Relaxed structures from a DFT study of the reaction AlH(CH3)2* → AlH(CH3)* + CH3* on Al/Sc-terminated Al3Sc(111) precovered with 5.2 I per nm²

They can include metastable forms and reference structures, such as a clean host or a free molecule. Learned potentials proposed many of the starting structures, and made any amorphous part.

A slab (Al48I6Sc16), relaxed in rev-vdW-DF2 with the first 32 atoms held:
70
Lattice="11.5808 0 0 -5.7904 10.0292 0 0 0 25" pbc="T T F"
Sc 0 0 6
Al 2.895 0 6
Sc 5.79 0 6
Al 8.686 0 6
Al -1.448 2.507 6
Al 1.448 2.507 6
Al 4.343 2.507 6
Al 7.238 2.507 6
Sc -2.895 5.015 6
Al 0 5.015 6
Sc 2.895 5.015 6
Al 5.79 5.015 6
Al -4.343 7.522 6
Al -1.448 7.522 6
Al 1.448 7.522 6
Al 4.343 7.522 6
Al 1.448 0.836 8.364
Al 4.343 0.836 8.364
Al 7.238 0.836 8.364
Al 10.133 0.836 8.364
Sc 0 3.343 8.364
Al 2.895 3.343 8.364
Sc 5.79 3.343 8.364
Al 8.686 3.343 8.364
Al -1.448 5.85 8.364
Al 1.448 5.85 8.364
Al 4.343 5.85 8.364
Al 7.238 5.85 8.364
Sc -2.895 8.358 8.364
Al 0 8.358 8.364
Sc 2.895 8.358 8.364
Al 5.79 8.358 8.364
Al -1.428 4.181 10.744
Al 1.427 4.179 10.738
Al 4.313 4.173 10.684
Al 7.266 4.174 10.683
Al -2.908 6.716 10.739
Al 2.905 6.716 10.734
Al -1.428 9.208 10.707
Al 1.425 9.209 10.709
Al -0.001 1.704 10.772
Sc 2.882 1.658 10.79
Al 5.79 1.712 10.822
Sc 8.695 1.657 10.781
Sc 0.002 6.699 10.769
Sc 5.787 6.662 10.778
Al -4.376 9.21 10.766
Al 4.37 9.208 10.768
Al 5.788 4.843 12.97
Sc 2.906 5.048 13.066
Sc 8.663 5.045 13.071
Al -1.498 7.538 13.095
Al 1.495 7.548 13.087
Al -2.88 9.915 13.096
Al 2.864 9.926 13.096
Sc -0.006 0.068 13.246
Al -1.43 2.645 13.193
Al 1.417 2.65 13.197
Al 4.279 2.568 13.156
Al 7.294 2.563 13.161
Al -0.013 5.02 13.215
Al -4.385 7.598 13.188
Al 4.37 7.596 13.184
Sc -0.007 10.023 13.162
I 5.766 1.874 15.516
I -0.003 8.073 15.524
I 1.845 0.74 15.55
I 9.694 0.676 15.562
I 3.806 6.087 15.583
I 7.795 6.124 15.591
